DFT results

CrCu3 [Fm-3m] / DFT-PBEsol (remark: not the ground state) / formation energy 0.30 eV atom⁻¹
tetragonal RuRh₃Al₄ [P4/mmm] / AM05 / formation energy -1.00 eV atom⁻¹
rhombohedral MgBiO₃ [R3̄] / DFT (LDA) / formation energy -1.68 eV atom⁻¹
rhombohedral Sc₄Zn₃Ga [R3̄m] / hybrid DFT (HSE06) (remark: doubtful: it includes the strain energy of another functional's geometry) / formation energy -0.48 eV atom⁻¹
Li3Rh6SiGe2 [Immm] / DFT (r2SCAN) / formation energy -0.74 eV atom⁻¹
cubic Sc₃ZnS [Pm3̄m] / DFT-PBEsol / formation energy -0.73 eV atom⁻¹
Sb4Se4ICl3 [Cm] / r2SCAN+D3(BJ) / formation energy -0.56 eV atom⁻¹
ε-diindium trisulfide / DFT-PBEsol / formation energy -0.59 eV atom⁻¹; vs measured: In2S3 (I41/amd): formation enthalpy = -85 kcal/mol, or -0.737 eV/atom (298 K)
tetragonal Mg₂Cd₂ZnS₅ [I4̄m2] / r2SCAN+rVV10 (remark: doubtful: it includes the strain energy of another functional's geometry) / formation energy -1.19 eV atom⁻¹
LaYAgMg [P4mm] / PET-MAD-S 1.6 (machine-learned potential) (remark: doubtful: it relaxed to a cell whose proportions differ from the given one's by over 8%) / formation energy -0.21 eV atom⁻¹
Cs2P2S5O [Imm2] / DFT-PBEsol / formation energy -0.99 eV atom⁻¹
PbCd2SeTe2 [Cm] / MS2 (remark: doubtful: it includes the strain energy of another functional's geometry) / formation energy -0.33 eV atom⁻¹
tetragonal Sc₃PtNi₂ [P4/mmm] / DFT (r2SCAN) / formation energy -0.76 eV atom⁻¹
TiMo2Cu [F-43m] / MS1 / formation energy 0.05 eV atom⁻¹
Re3S5Te [Cm] / DFT (LDA) (remark: doubtful: it includes the strain energy of another functional's geometry) / formation energy -0.42 eV atom⁻¹
rhombohedral SrSnSe₂ [R3̄m] / WC (remark: doubtful: it includes the strain energy of another functional's geometry) / formation energy -1.21 eV atom⁻¹
cubic Mg₂AuRh [Fm3̄m] / MACE-MPA-0 (machine-learned potential) / formation energy -0.56 eV atom⁻¹
La2NBi [P4/nmm] / DFT (LDA) / formation energy -1.41 eV atom⁻¹
orthorhombic MgScGaS₄ [Imma] / DFT (r2SCAN) / formation energy -1.57 eV atom⁻¹
orthorhombic MgMn₂O₃ [Immm] / r2SCAN+rVV10 (remark: not the ground state) / formation energy -2.25 eV atom⁻¹
orthorhombic BaSrHgP₂ [Cmc2₁] / r2SCAN+D3(BJ) (remark: doubtful: it includes the strain energy of another functional's geometry) / formation energy -1.03 eV atom⁻¹
orthorhombic SnHg₃Se₂Te₂ [Fmm2] / rSCAN (remark: doubtful: it includes the strain energy of another functional's geometry) / formation energy -0.19 eV atom⁻¹
tetragonal YTi₂Rh₃ [P4/mmm] / PET-OMAD-S (machine-learned potential) / formation energy -0.78 eV atom⁻¹
tetragonal RuIrGa₂ [P4/mmm] / hybrid DFT (HSE06) (remark: doubtful: it includes the strain energy of another functional's geometry) / formation energy -0.60 eV atom⁻¹
triclinic WCu [P1̄] / DFT-PBEsol / formation energy 0.38 eV atom⁻¹
Sn2As2Te5 [Cm] / OFR2 (remark: doubtful: it includes the strain energy of another functional's geometry) / formation energy -0.07 eV atom⁻¹
cubic CuPd₂Sn [Fm3̄m] / SCAN (remark: doubtful: it includes the strain energy of another functional's geometry) / formation energy -0.37 eV atom⁻¹
BaSrPdAl [R3m] / PET-OMat-S (machine-learned potential) / formation energy -0.46 eV atom⁻¹
monoclinic InAl₃ [C2/m] / hybrid DFT (HSE06) / formation energy 0.14 eV atom⁻¹
monoclinic Cu₂MgSiSeTe₃ [Cm] / BLYP (remark: doubtful: it includes the strain energy of another functional's geometry) / formation energy -0.37 eV atom⁻¹
Pb2HfSe4 [I4/mmm] / DFT (r2SCAN) / formation energy -0.80 eV atom⁻¹
tetragonal PtAg₈ [I4/mmm] / hybrid DFT (HSE06) / formation energy -0.02 eV atom⁻¹